{"compound": "Zr4NbGa3", "space_group": "No. 140", "system": "(101)-oriented surface, slab thickness = 11.7 Å", "method": "r²SCAN+SOC", "work function Φ [eV]": 3.68}
{"compound": "Mg5Hf3", "space_group": "No. 123", "system": "(110)-oriented surface, slab thickness = 4.4 Å", "method": "MS0", "work function Φ [eV]": 3.48}
{"compound": "YNi4Sn6", "space_group": "I-42m", "system": "(001) surface, 9.3 Å film", "method": "HSE06", "work function Φ [eV]": 4.63}
{"compound": "RuCu", "system": "(11-20) film, about 8 Å thick", "method": "GGA-PBEsol", "work function Φ [eV]": 4.60}
{"compound": "Ca2Cu3", "system": "(10-10)-cut slab, thickness ~11 Å, Sr replacing the outermost Ca atoms", "method": "r²SCAN", "work function Φ [eV]": 2.81}
{"compound": "TiAl2", "space_group": "P63/mmc", "system": "(10-10) surface, 13.2 Å film", "method": "r²SCAN", "work function Φ [eV]": 4.09}
{"compound": "ScMoB2", "space_group": "No. 38", "system": "(010)-oriented surface, slab thickness = 8.1 Å", "method": "HSE06", "work function Φ [eV]": 3.49}
{"compound": "rhombohedral Ni3Se2", "system": "(10-10)-oriented surface, slab thickness = 6.9 Å", "method": "LDA", "work function Φ [eV]": 5.02}
{"compound": "K2OsBr6", "space_group": "No. 12", "system": "(001)-oriented surface, slab thickness = 5.9 Å", "method": "vdW-DF-C09", "work function Φ [eV]": 4.99}
{"compound": "Ti4CuGa5", "space_group": "No. 83", "system": "(110)-oriented surface, slab thickness = 13.1 Å", "method": "GGA-PBEsol", "work function Φ [eV]": 3.73}
{"compound": "TiVRhGa", "space_group": "No. 216", "system": "(110)-oriented surface, slab thickness = 4.3 Å", "method": "r²SCAN", "work function Φ [eV]": 4.34}
{"compound": "RhCo", "system": "(110) film, about 9 Å thick ({100} on the underlying cubic axes), with Nb for the outermost Co", "method": "GGA-PBEsol", "work function Φ [eV]": 4.83}